DFT results

With r2SCAN+rVV10, we obtain for WPt3 (space group P63/mmc) a formation energy of -0.22 eV per atom.
With SCAN, we obtain for Ga3Sb2 (space group P-3m1) a formation energy of 0.07 eV per atom.